G0W0@ωB97X-D3(BJ)//ωB97X-D3(BJ) predicts that gaseous In(dmp) (name: (3-dimethylaminopropyl)indium) (remark: not checked against measurements) has an electron binding energy of occupied level 20, numbered downward from the highest with degenerate levels taken together of 29.1 eV.
G0W0@ωB97X-D3(BJ)//ωB97X-D3(BJ) predicts that gaseous Ga(MeCp)Me2 (name: dimethyl(methylcyclopentadienyl)gallium) (remark: not checked against measurements) has an electron binding energy of occupied level 20, numbered downward from the highest with degenerate levels taken together of 26.6 eV.
G0W0@ωB97X-D3(BJ)//ωB97X-D3(BJ) predicts that gaseous In(NEtMe)3 (name: tris(ethylmethylamido)indium) (remark: not checked against measurements) has an electron binding energy of occupied level 20, numbered downward from the highest with degenerate levels taken together of 21.1 eV, an electron binding energy of occupied level 21, numbered downward from the highest with degenerate levels taken together of 23.4 eV, an electron binding energy of occupied level 22, numbered downward from the highest with degenerate levels taken together of 23.8 eV, an electron binding energy of occupied level 23, numbered downward from the highest with degenerate levels taken together of 24.0 eV, an electron binding energy of occupied level 24, numbered downward from the highest with degenerate levels taken together of 24.0 eV and an electron binding energy of occupied level 25, numbered downward from the highest with degenerate levels taken together of 27.0 eV.